{"formula": "tetragonal Sn₂LaKO₆", "sg": "#123", "case": "+2.4% uniaxial strain along [100], other dimensions held", "xc": "DFT (r2SCAN)", "uniaxial stress (tension positive) [GPa]": 6.606}
{"formula": "monoclinic ordered Ga₀.₅In₁.₅NSb", "sg": "#6", "case": "+2.4% uniaxial strain along [001]", "xc": "DFT (PBEsol)", "uniaxial stress (tension positive) [GPa]": 1.541}
{"formula": "tetragonal Mn₂GeSe₄", "sg": "#121", "case": "-0.8% uniaxial strain along [001]", "xc": "DFT (PBEsol)", "uniaxial stress (tension positive) [GPa]": -0.164}
{"formula": "tetragonal GaPt₂Fe", "sg": "#139", "case": "+1% uniaxial strain along [001]", "xc": "DFT (PBEsol)", "uniaxial stress (tension positive) [GPa]": 1.722}
{"formula": "cubic AuW₃", "sg": "#223", "case": "-1.6% uniaxial strain along [111]", "xc": "HISS", "uniaxial stress (tension positive) [GPa]": 0.818}
{"formula": "tetragonal ordered Mo₀.₅W₀.₅O₃", "sg": "#99", "case": "-1.6% uniaxial strain along [110]", "xc": "DFT (PBEsol)", "uniaxial stress (tension positive) [GPa]": -7.517}
{"formula": "La2Pd3CuGa4", "sg": "P-4m2", "case": "-2.4% uniaxial strain along [100], other dimensions held", "xc": "DFT (PBEsol)", "uniaxial stress (tension positive) [GPa]": -4.004}
{"formula": "tetragonal ordered LaPd₂Ga₀.₅Al₁.₅", "sg": "#115", "case": "-3.6% uniaxial strain along [001]", "xc": "MS-PBEl", "uniaxial stress (tension positive) [GPa]": -2.180}
{"formula": "orthorhombic Sn₄Ir", "sg": "#68", "case": "+2% uniaxial strain along [001], other dimensions held", "xc": "DFT (r2SCAN)", "uniaxial stress (tension positive) [GPa]": 2.841}
{"formula": "monoclinic Cd₂PbK₂Te₄", "sg": "#12", "case": "-2% uniaxial strain along [100]", "xc": "DFT (PBEsol)", "uniaxial stress (tension positive) [GPa]": -0.826}
{"formula": "rhombohedral rubidium dibromoiodide", "sg": "#166", "case": "+2.4% uniaxial strain along [0001], other dimensions held", "xc": "CHGNet 0.3.0+D3(BJ) (machine-learned potential)", "uniaxial stress (tension positive) [GPa]": 0.276}
{"formula": "rhombohedral AlIn₄N₄As", "sg": "#160", "case": "-1.2% uniaxial strain along [0001]", "xc": "DFT (PBEsol)", "uniaxial stress (tension positive) [GPa]": -2.096}
{"formula": "monoclinic NbLaBa₂O₆", "sg": "#12", "case": "+3% uniaxial strain along [010], other dimensions held", "xc": "DFT (r2SCAN)", "uniaxial stress (tension positive) [GPa]": 5.556}
{"formula": "orthorhombic NbKS₃", "sg": "#38", "case": "-2.4% uniaxial strain along [001]", "xc": "DFT (PBEsol)", "uniaxial stress (tension positive) [GPa]": -0.779}
{"formula": "Pb2CdSnTe4", "sg": "R3m", "case": "-1% uniaxial strain along [0001]", "xc": "hybrid DFT (HSE06)", "uniaxial stress (tension positive) [GPa]": -0.411}
{"formula": "tetragonal MgAu₄Ca₅", "sg": "#123", "case": "-2.4% uniaxial strain along [001]", "xc": "DFT (PBEsol)", "uniaxial stress (tension positive) [GPa]": -0.907}